When InMnBiO6 (P-31c, trigonal) is calculated with r2SCAN+U shifted to the HSE06 gap, the threshold energy for direct absorption of 1 per micrometer is 2.97 eV, the calculated onset energy in excess of the band gap E_g is 0.23 eV, the threshold energy for direct absorption of 10 per micrometer is 3.40 eV, the direct optical absorption coefficient α at λ = 589 nm is 0.00 per μm and the ideal solar cell efficiency for a 0.5 μm thick absorber with direct absorption only is 4.7 %.

We ran r2SCAN shifted to the HSE06 gap on TiLi2Na2S4 (I-42m, tetragonal) and found that its threshold energy for direct absorption of 1 per micrometer is 3.96 eV, its calculated onset energy in excess of the band gap E_g is 0.22 eV, its threshold energy for direct absorption of 10 per micrometer is 4.07 eV, its direct optical absorption coefficient α at λ = 589 nm is 0.00 per μm and its ideal solar cell efficiency for a 0.5 μm thick absorber with direct absorption only is 0.0 %.

When Mg2BaCs3H9 (P-3m1, trigonal) is calculated with r2SCAN shifted to the HSE06 gap, the threshold energy for direct absorption of 1 per micrometer is 3.89 eV, the calculated onset energy in excess of the band gap E_g is 0.34 eV, the threshold energy for direct absorption of 10 per micrometer is 4.35 eV, the direct optical absorption coefficient α at λ = 589 nm is 0.00 per μm and the ideal solar cell efficiency for a 0.5 μm thick absorber with direct absorption only is 0.5 %.

When ScPdF6 (P-1, triclinic) is calculated with r2SCAN shifted to the HSE06 gap, the threshold energy for direct absorption of 1 per micrometer is 2.92 eV, the calculated onset energy in excess of the band gap E_g is 0.12 eV, the threshold energy for direct absorption of 10 per micrometer is 3.52 eV, the direct optical absorption coefficient α at λ = 589 nm is 0.00 per μm and the ideal solar cell efficiency for a 0.5 μm thick absorber with direct absorption only is 2.7 %.

We ran r2SCAN shifted to the HSE06 gap on NaSn4P3O12 (R3c, rhombohedral) and found that its threshold energy for direct absorption of 1 per micrometer is 4.85 eV, its calculated onset energy in excess of the band gap E_g is 0.01 eV, its threshold energy for direct absorption of 10 per micrometer is 4.95 eV, its direct optical absorption coefficient α at λ = 589 nm is 0.00 per μm and its ideal solar cell efficiency for a 0.5 μm thick absorber with direct absorption only is 0.0 %.

When C6H10N8S2 (C2/c, monoclinic) is calculated with r2SCAN+rVV10 shifted to the HSE06 gap, the threshold energy for direct absorption of 1 per micrometer is 5.12 eV, the calculated onset energy in excess of the band gap E_g is 0.13 eV, the threshold energy for direct absorption of 10 per micrometer is 5.47 eV, the direct optical absorption coefficient α at λ = 589 nm is 0.00 per μm and the ideal solar cell efficiency for a 0.5 μm thick absorber with direct absorption only is 0.0 %.

When monazite-type yttrium(III) phosphate is calculated with r2SCAN shifted to the HSE06 gap, the threshold energy for direct absorption of 1 per micrometer is 7.83 eV, the calculated onset energy in excess of the band gap E_g is 0.21 eV, the threshold energy for direct absorption of 10 per micrometer is 8.15 eV, the direct optical absorption coefficient α at λ = 589 nm is 0.00 per μm and the ideal solar cell efficiency for a 0.5 μm thick absorber with direct absorption only is 0.0 %.

We ran r2SCAN shifted to the HSE06 gap + spin-orbit coupling on Ta2Bi4O11 (P-1, triclinic) and found that its threshold energy for direct absorption of 1 per micrometer is 3.80 eV, its calculated onset energy in excess of the band gap E_g is 0.11 eV, its threshold energy for direct absorption of 10 per micrometer is 4.01 eV, its direct optical absorption coefficient α at λ = 589 nm is 0.00 per μm and its ideal solar cell efficiency for a 0.5 μm thick absorber with direct absorption only is 0.3 %.

We ran r2SCAN shifted to the HSE06 gap on Ba5Sb2O11 (C2/c, monoclinic) and found that its threshold energy for direct absorption of 1 per micrometer is 5.28 eV, its calculated onset energy in excess of the band gap E_g is 0.68 eV, its threshold energy for direct absorption of 10 per micrometer is 6.13 eV, its direct optical absorption coefficient α at λ = 589 nm is 0.00 per μm and its ideal solar cell efficiency for a 0.5 μm thick absorber with direct absorption only is 0.0 %.

We ran r2SCAN shifted to the HSE06 gap + spin-orbit coupling on PbPF7 (P-1, triclinic) and found that its threshold energy for direct absorption of 1 per micrometer is 6.70 eV, its calculated onset energy in excess of the band gap E_g is 0.09 eV, its threshold energy for direct absorption of 10 per micrometer is 6.70 eV, its direct optical absorption coefficient α at λ = 589 nm is 0.00 per μm and its ideal solar cell efficiency for a 0.5 μm thick absorber with direct absorption only is 0.0 %.

When Mn2(PO4)F (manganese(II) phosphate fluoride) (C2/c, monoclinic) is calculated with r2SCAN+U shifted to the HSE06 gap, the threshold energy for direct absorption of 1 per micrometer is 5.83 eV, the calculated onset energy in excess of the band gap E_g is 1.19 eV, the threshold energy for direct absorption of 10 per micrometer is 7.01 eV, the direct optical absorption coefficient α at λ = 589 nm is 0.00 per μm and the ideal solar cell efficiency for a 0.5 μm thick absorber with direct absorption only is 0.0 %.

When Pb8Zn(BO3)6 (R-3) is calculated with r2SCAN shifted to the HSE06 gap, the threshold energy for direct absorption of 1 per micrometer is 4.19 eV, the calculated onset energy in excess of the band gap E_g is 0.18 eV, the threshold energy for direct absorption of 10 per micrometer is 4.25 eV, the direct optical absorption coefficient α at λ = 589 nm is 0.00 per μm and the ideal solar cell efficiency for a 0.5 μm thick absorber with direct absorption only is 0.0 %.